amorphous oxide with a metal composition of In:Ga:Zn = 2:2:1, O atom (bonded to 1 In and 2 Ga at 1.85 to 2.11 Å), pristine structure from quench run 8 by r²SCAN with semicore states (remark: such values missed their lab check; a learned potential made the glass) → ¹⁷O QCC (C_Q) 5.16 MHz
H2O/C54-TiSi2(111) (Si-terminated) by rev-vdW-DF2 (remark: this method missed its lab check on binding energies) → G_ads (harmonic), 10 Pa, 200 °C 0.76 eV, G_ads (harmonic), 10 Pa, 300 °C 0.98 eV, G_ads (harmonic), 10 Pa, 400 °C 1.19 eV
gaseous S(NH2)2⁺, doublet, cation of: diamidosulfur by ωB97X-D3(BJ) → center–ligand internuclear distance R(S–N) 1.610 angstrom, N-S-N bond angle 101 °
a-Al2Sc, melt-quenched, static structure by r²SCAN + Kubo-Greenwood on PBEsol geometries (remark: this method missed its lab check on glasses; a learned potential made the glass) → residual resistivity 134 uOhm cm